When a free-standing (101) film of 8 cation layers cut from non-polar orthorhombic (Pbcn) HfO2 (indexed on a 4.9 × 5.7 × 5.2 Å cell, with 3 H2O taken up on each face per 41 Å² cell) is calculated with one-shot HSE06 on r2SCAN+rVV10 orbitals and geometries (remark: the same calculation in r2SCAN+rVV10 missed its lab check; the bare film is only metastable), the energy of adsorption on the initially bare film, per H2O (negative when energetically favoured) is -1.429 eV.
We ran PBEsol on r2SCAN+rVV10 geometries on a freestanding Hf0.5Zr0.5O2 membrane with (110) faces and 6 cation layers, derived from the tetragonal P42/nmc polymorph (top and bottom each with 1 extra O as peroxide per 26 Å² cell, alternating atomic layers of Hf and Zr, (hkl) in the 3.6 × 3.6 × 5.2 Å setting) (remark: not checked against measurements; the bare film is only metastable; it may have no barrier to the lower form; only metastable) and found that its reaction energy per O added to the bare film as a peroxide from O2 (negative if favourable) is -0.269 eV.
When a free-standing (110) film of 6 cation layers cut from tetragonal (P42/nmc) ZrO2 (indexed on a 3.6 × 3.6 × 5.2 Å cell, with 1 HF taken up on each face per 26 Å² cell) is calculated with PBEsol on r2SCAN+rVV10 geometries (remark: not checked against measurements; the bare film is only metastable; it may have no barrier to the lower form; only metastable), the energy of adsorption on the initially bare film, per HF (negative when energetically favoured) is -2.186 eV.